Simulation summary

Tl2CS [R-3m] by PBEsol => total density of states (TDOS) at E_F 0.559 states/eV per atom, avg. Fermi velocity v_F 6.328 10⁵ m/s
SnReS3Se [P3m1], at 1.5 GPa by PBE => total density of states (TDOS) at E_F 0.399 states/eV per atom, DOS spin polarization near E_F 75.43 %, largest local spin magnetic moment μ_spin 0.795 Bohr magnetons
RuIr3Sn4 [R3] by PBE => total density of states (TDOS) at E_F 0.748 states/eV per atom
TiMo [Cmmm], at 8 GPa by PBEsol+SOC => total density of states (TDOS) at E_F 1.110 states/eV per atom, avg. Fermi velocity v_F 4.582 10⁵ m/s
Ge2Ga2Te5 [P-3m1] by r²SCAN+SOC => total density of states (TDOS) at E_F 0.390 states/eV per atom
WNbS2Te2 [P3m1] by rVV10 => total density of states (TDOS) at E_F 0.818 states/eV per atom
Al [Cmcm] by PBE => total density of states (TDOS) at E_F 0.404 states/eV per atom, avg. Fermi velocity v_F 12.44 10⁵ m/s, ΔE vs. FCC 84.18 meV atom⁻¹
rock-salt TiC [Fm-3m] by PBEsol => total density of states (TDOS) at E_F 0.153 states/eV per atom, avg. Fermi velocity v_F 5.573 10⁵ m/s
rutile VO2 by PBEsol+U => total density of states (TDOS) at E_F 0.482 states/eV per atom, DOS spin polarization near E_F 100 %, largest local spin magnetic moment μ_spin 1.105 Bohr magnetons
1T-ZrTe2 [P-3m1] by LDA => total density of states (TDOS) at E_F 0.363 states/eV per atom, avg. Fermi velocity v_F 5.360 10⁵ m/s
Ta2MoCd [Fm-3m] by LDA => total density of states (TDOS) at E_F 0.279 states/eV per atom, avg. Fermi velocity v_F 2.425 10⁵ m/s
NiCu [P-6m2] by r2SCAN => total density of states (TDOS) at E_F 0.696 states/eV per atom
Sn4CuAu3 [P-3m1], ε_biax = -1% in the (0001) plane by PW91 => total density of states (TDOS) at E_F 0.347 states/eV per atom
CsRbFe4As4 [Cmmm], ε_biax = -2.4% in the (100) plane by LDA => total density of states (TDOS) at E_F 0.909 states/eV per atom, DOS spin polarization near E_F -72.54 %, largest local spin magnetic moment μ_spin 1.001 Bohr magnetons
PtCoGeSi [Pmn2_1] by PBEsol => total density of states (TDOS) at E_F 0.185 states/eV per atom
α-MoSi2 by PBE => total density of states (TDOS) at E_F 0.085 states/eV per atom